First-principles data

We ran r2SCAN on an In atom (bonded to 5 O; 3.72 Å from the defect) at an O vacancy holding one H (charge -1; as H on metal; the missing O was bonded to 3 In and 1 Zn; nearest metals In at 2.2 Å, In at 2.2 Å, Zn at 2.3 Å, In at 2.3 Å and In at 3.1 Å) in amorphous indium zinc oxide with an atomic In:Zn ratio of 1:2 (remark: such values missed their lab check, which had only other elements; a learned potential made the glass; it may ionize in a larger cell; metals trap two of the electrons, and in HSE06 such forms are almost never as stable as charge +1) and found that its ¹¹⁵In nuclear quadrupole coupling constant (C_Q) is 187 MHz and its asymmetry η<sub>Q</sub> of the quadrupole coupling tensor is 0.79.